First-principles data

We ran r2SCAN on HfPd4Zn5 in P4/mmm and found that its lattice parameter along the a axis is 3.096 Å, its length of lattice vector c is 15.30 Å, its theoretical density is 10.54 g/cm³, its mean nearest-neighbor separation is 2.646 Å and its shortest interatomic contact is 2.611 Å.
We ran HSE06 on Ca3Pd2Au7 in C2/m and found that its theoretical energy gap is 0.00 eV.
When the (010) surface of Pb6S2SeTe3 in C2/m (6.6 Å film) is calculated with vdW-DF2 (remark: doubtful), the work function is 4.68 eV.
When a (0001)-oriented surface of NbNi3 in R-3m (12.8 Å thick film) is calculated with EV93, the DOS within ~0.2 eV of EF is 0.512 states/eV per atom.
When GaPSe4 in P-42c is calculated with LDA, the theoretical largest Eg near the Fermi energy is 1.396 eV and the theoretical highest occupied to lowest unoccupied eigenvalue gap is 1.396 eV.
When the neutral point defect H_i in La3Bi2Te in Immm (30 atoms per supercell, pure elements as reference) is calculated with r2SCAN+SOC (remark: doubtful: it includes the strain energy of another functional's geometry), the defect formation enthalpy ΔHf is 0.12 eV.
When SrPb2O2Cl2 in C2/m is calculated with HSE06, the theoretical energy gap is 3.37 eV.
We ran PET-OMat-S (machine-learned potential) on Hf5MoN6 in P-62m and found that its volume is 11.4 Å^3/atom.
We ran LDA on Mg3IrCu2 in P-3m1 (remark: doubtful: it includes the strain energy of another functional's geometry) and found that its ΔHf is -0.18 eV atom⁻¹.
When Si substituting for Mo in MoAs2 in C2/m (1 in 12) is calculated with LDA, the DOS within ~0.4 eV of EF is 0.428 states/eV per atom.
When the point defect Ge_Sn in Ti3Sn in Pm-3m (sublattice concentration 1/8) is calculated with LDA, the DOS within ~0.4 eV of EF is 1.487 states/eV per atom.
When the neutral point defect Ca_Sb in Ca2BiSbO6 in R3 (40-atom supercell) is calculated with optB86b-vdW, the M_tot per cell is 3 Bohr magnetons and the highest spin magnetic moment among all atomic sites is 0.261 Bohr magnetons.
When WMo3Ru4 in P-6m2 is calculated with PBEsol, the bulk modulus is 308 GPa.
We ran r2SCAN on BaCaRu2O8 in R-3 and found that its lattice parameter along the a axis is 5.374 Å and its length of lattice vector c is 22.23 Å.
When the point defect Cd_Ag (next to 8 Ca) in Ca6IrAg5 in C2/m (sublattice concentration 1/15) is calculated with HSE06, the substitution energy E_sub is 0.16 eV.
We ran MACE-MPA-0 (machine-learned potential) on a (100)-oriented surface of Nb7Mo in I4/mmm (11.5 Å thick film) and found that its specific surface energy is 2.16 J m-2.
When Cu2InMnSe4 in I-42m is calculated with PBEsol, the DOS within ~0.4 eV of EF is 0.323 states/eV per atom, the spin polarization around the Fermi energy is 75.41 % and the highest spin magnetic moment among all atomic sites is 3.793 Bohr magnetons.
We ran PBEsol on MoRu4Ni3 in Pmm2 and found that its volume is 12.6 Å^3/atom.
When the neutral point defect K_i in KAlS2 in C2 (32-atom supercell) is calculated with BLYP (remark: doubtful: the moment doesn't fit the electron count, so bands are partly filled on this k-mesh), the M_tot per cell is 0.503 Bohr magnetons and the highest spin magnetic moment among all atomic sites is 0.010 Bohr magnetons.
When SbTeSe in P-1 is calculated with PBEsol (remark: doubtful: the k-mesh, or the interpolation on it, may be too coarse), the polycrystalline shear modulus in the Voigt-Reuss-Hill approximation is 11.62 GPa and the VRH-averaged elastic modulus E is 29.84 GPa.
We ran HSE06 on a (010)-oriented surface of IrCo5 in Cm (3.8 Å thick film) and found that its DOS within ~0.2 eV of EF is 0.189 states/eV per atom, its spin polarization around the Fermi energy is 0.46 % and its highest spin magnetic moment among all atomic sites is 2.294 Bohr magnetons.
We ran rVV10 on a sheet of HfZrTi2S8 in C2/m (1 layer) and found that its cleavage energy is 0.40 J m-2.
When Ti4MoRh11 in Ama2 (two solute atoms far from each other) is calculated with PET-MAD-S 1.6 (machine-learned potential), the energy change ΔE on forming the pair from isolated defects is 0.148 eV.
We ran PBEsol on VNiGa in I4mm and found that its volume is 12.3 Å^3/atom.